At the DFT (LDA) level, the cesium potassium indium oxide CsKIn2O2 (#8) shows a vt (polycrystal) of 1.738 km s⁻¹ and an elastic Debye temperature θD of 199.6 K.

According to hybrid DFT (HSE06), the silver aluminum telluride AgAlTe2 (#115) has a softest optical mode frequency at q = 0 (negative if unstable) of 46.17 cm⁻¹.

At the DFT (r2SCAN) level, the magnesium cadmium oxide Mg3CdO4 (#65) shows a maximum first-shell bond length around cadmium of 2.282 Å.

According to HISS, the Cd-Al compound Cd2Al (#65) (remark: without LO-TO splitting) has a top zone-centre optical mode of 195 cm⁻¹.

At the PET-MAD-S 1.6 (machine-learned potential) level, the yttrium scandium tungsten oxide YSc5WO12 (#1) shows a bulk modulus of 166 GPa.

According to optB88-vdW, the indium cadmium fluoride In2CdF4 (#139) (+3.6% equibiaxial strain in (001)) has a strain energy per atom of 11.33 meV per atom and an average in-plane stress (σxx + σyy)/2 (tensile > 0) of 3.114 GPa.

According to r²SCAN+SOC, the zirconium oxide Zr3O (#167) has a D(E) averaged from about 0.2 eV below to about 0.2 eV above EF of 0.376 states/eV per atom.

At the MACE-MPA-0 (machine-learned potential) level, MoSiGe (#153) shows a softest optical mode frequency at q = 0 (negative if unstable) of 127.8 cm⁻¹.

According to DFT (PBEsol), the Mg-Zn-Zr-Bi compound Mg3ZnZr4Bi4 (#107) has a bulk modulus of 65 GPa.

According to PET-OMAD-S+D3(BJ) (machine-learned potential), Ga4Te5Se (#8) has a formation energy from the elements of -0.20 eV per atom.

According to DFT (r2SCAN), RbHgScF6 (P312) (+2.4% uniaxial strain along [11-20]) has a strain energy per atom of 0.866 meV per atom and a stress along the uniaxial loading direction (positive for tension) of 0.641 GPa.

At the PET-OMAD-S (machine-learned potential) level, MgTi5 (P-6m2) (at 10 GPa) (remark: without LO-TO splitting) shows a top zone-centre optical mode of 333 cm⁻¹.